Simulation summary

(100)-oriented Ta₅Co surface (C2/m, #12), 14.4-Å-thick slab; DFT-HSE06; work function: 4.03 eV
Sc₂FeAl₄Ge₂ (I4/mmm, #139); PBEsol+DMFT; maximum long-time d-shell magnetic moment in the paramagnetic phase: 0.197 μ_B; largest instantaneous d-shell moment m_inst: 1.599 μ_B; QP mass enhancement: 1.105
Pt₄Ag₅ (I4/mmm, #139), neutral V_{Pt} center, periodic cell with 27 atoms; DFT-r2SCAN; electronic density of states near the Fermi level (within about 0.4 eV): 0.574 states/eV per atom
BaMgPdAl (R3m), (11-20) surface, 4.5 Å film; r2SCAN+SOC; work function: 3.11 eV
LiSr₄TaNb₂O₁₂ (I4/mmm, #139); vdW-DF-C09 (remark: doubtful: it includes the strain energy of another functional's geometry); alloy formation enthalpy from the Im3̄m parent compounds LiSr₄Ta₃O₁₂ and LiSr₄Nb₃O₁₂: -0.145 meV atom⁻¹
(112̄0)-oriented InAlAsSb surface (R3m, #160), 4.3-Å-thick slab; HISS (remark: doubtful: it includes the strain energy of another functional's geometry); E_surf: 0.47 J m⁻²
L12 TiRh₃, Lu_{Ti} center, 12.5% Lu substitution; DFT-HSE06; electronic density of states near the Fermi level (within about 0.4 eV): 0.609 states/eV per atom
(110)-oriented CuZnBi surface (F4̄3m, #216), 8.7-Å-thick slab; r2SCAN+SOC; electronic density of states near the Fermi level (within about 0.2 eV): 0.168 states/eV per atom
Ba₂As, (100) film, ~10 Å thick; HISS+SOC (remark: doubtful: this k-mesh is coarse for a metal); work function: 2.11 eV
(100)-oriented TaMo surface (C2/m, #12), 4.0-Å-thick slab; PET-MAD-S 1.6 (machine-learned potential); E_surf: 3.00 J m⁻²
CsBr2 (I4/mmm), (100) surface, 12.2 Å film; DFT-HSE06; average nearest-neighbor distance ⟨dNN⟩: 2.935 angstrom; height difference between the highest and lowest nuclei in the film: 9.866 angstrom; shortest interatomic contact: 2.384 angstrom
Al₈P₂As₃Sb₃ (Cm, #8), Se_{Sb} center (site 1 of 3), site fraction 1/12; r2SCAN+D3(BJ)+SOC (remark: doubtful: it includes the strain energy of another functional's geometry); substitution energy: -0.47 eV
(110)-oriented M-YTaO₄ surface, 14.2-Å-thick slab; DFT-HSE06; IP: 6.25 eV
HfZr₂Ru₉C₃ (P3̄m1, #164); SevenNet-l3i5 (machine-learned potential); atomic volume: 13.8 Å³/atom
Hf6ZnSn2 (P-62m), (10-10) surface, 19.8 Å film; DFT-r2SCAN; electronic density of states near the Fermi level (within about 0.2 eV): 0.847 states/eV per atom
(110)-oriented Ca₅Mg₄Y surface (P4/mmm, #123), 8.2-Å-thick slab; HSEsol (remark: doubtful: it includes the strain energy of another functional's geometry); E_surf: 0.61 J m⁻²
BaO (P4₂/mnm, #136); AM05; E_f: -2.58 eV atom⁻¹; vs measured: BaO (Fm-3m): formation enthalpy = -553.5 kJ/mol
Zr₄GaCo (I422, #97); r2SCAN+rVV10; electronic density of states near the Fermi level (within about 0.4 eV): 1.129 states/eV per atom
(100)-oriented La₂SnSe₅ surface (Pbam, #55), 4.0-Å-thick slab; DFT (LDA); EA: 5.37 eV
Ta2Mo5 (I4/mmm), (101) surface, 9.4 Å film; DFT-r2SCAN; E_surf: 3.60 J m⁻²
NaCuC2 (P4/mmm), (110) surface, 13.1 Å film; PBEsol+D3(BJ) (remark: doubtful: it includes the strain energy of another functional's geometry); E_surf: 0.36 J m⁻²
CaBi₂F₈ (I4/mmm, #139); MS0 (remark: doubtful: it includes the strain energy of another functional's geometry); E_f: -2.73 eV atom⁻¹
SnHg₃Se₄ (I4̄2m, #121); WC; atomic volume: 31.3 Å³/atom
(110)-oriented Cs₂NaTiF₆ surface (Fm3̄m, #225), 12.3-Å-thick slab; DFT-PBEsol; work function: 2.11 eV
MgScAu2Si2 (P-6m2), (11-20) surface, 6.3 Å film; TM; electronic density of states near the Fermi level (within about 0.2 eV): 0.284 states/eV per atom
MnCuGa (P63/mmc), (11-20) surface, 8.2 Å film; DFT (LDA); net magnetic moment μ: 1.05 Bohr magnetons per atom
CaMnSb₂ (P4/nmm, #129), neutral V_{Sb} center (8-fold site), periodic cell with 32 atoms; PBEsol+DMFT (remark: not the ground state); maximum long-time d-shell magnetic moment in the paramagnetic phase: 3.913 μ_B; largest instantaneous d-shell moment m_inst: 3.997 μ_B
Ge₃S₂Se (P2₁/m, #11); TPSS; calculated maximum gap around the Fermi energy: 0.460 eV; calculated gap between the highest occupied and lowest unoccupied levels: 0.460 eV
(110)-oriented HfCu₂ surface (I4/mmm, #139), 4.6-Å-thick slab; v2-sregTM (remark: doubtful); work function: 4.39 eV
SrRh₆As₄ (P6̄m2, #187), Sn_{As} center (9-fold site), site fraction 1/12; DFT-HSE06; electronic density of states near the Fermi level (within about 0.4 eV): 0.360 states/eV per atom
MgZnBi (C2/m, #12), sheet, N = 3 layers; rVV10; cleavage energy Ecl: 0.53 J m⁻²
La₃MnAlS₇ (P6₃, #173), Y_{La} center, site fraction 1/6; DFT-r2SCAN (remark: not the ground state); cell spin magnetic moment: 10 μ_B; largest atomic spin magnetic moment: 4.391 μ_B